Calculated properties

Calculations on ZnGeSi2O7 in No. 5 with DFT (PBEsol) (remark: doubtful) yield a directionally averaged hole effective mass (harmonic mean) of 2.041 m_0.